{"compound": "Ag2 Au8 Zn3", "space_group": "#65", "method": "r²SCAN", "permittivity at 633 nm (ε1)": -17, "permittivity at 633 nm (ε2)": 10}
{"compound": "Ag1 As2 O8 Sr2", "space_group": "#12", "method": "r²SCAN", "elastic constant (C46) [GPa]": 9.3}
{"compound": "Ni1 Pd8 Pt2", "space_group": "#12", "method": "r²SCAN", "magnetic moment [μB per atom]": 0.4}
{"compound": "Ba1 F5 I1 Sn2", "space_group": "#51", "method": "HSE06", "calculated least direct gap [eV]": 3.39, "calculated band gap with spin-orbit coupling [eV]": 3.21, "calculated least direct gap with spin-orbit coupling [eV]": 3.21}
{"compound": "ScCo2Si3", "space_group": "C2/m", "method": "r²SCAN", "formation energy [eV per atom]": -0.6}
{"compound": "As1 P2 S1 Sc4", "space_group": "#10", "method": "r²SCAN", "electrons per atom (filled shells, P 3p)": 4.1, "band centre from the Fermi level (filled shells, P 3p) [eV]": -3.33, "electrons per atom (filled shells, S 3p)": 4.8, "band centre from the Fermi level (filled shells, S 3p) [eV]": -4.95}
{"compound": "KAg4Hg3F12", "space_group": "Im-3", "method": "r²SCAN", "nearest neighbours (Hg–F) [Å]": 2.21, "nearest neighbours (Ag–F) [Å]": 2.33, "nearest neighbours (K–F) [Å]": 3.11}
{"compound": "Ag1 Ba2 Rh1", "space_group": "#38", "method": "r²SCAN", "interband ε2 (3 eV)": 10, "interband ε2 (5 eV)": 2.8}